DFT results

* Cu2Hg4Al2TeSe7 in Pm: GGA-PBEsol mixing energy relative to CuHg2AlTe4 and CuHg2AlSe4 in the Pmn21 structure 7.815 meV atom⁻¹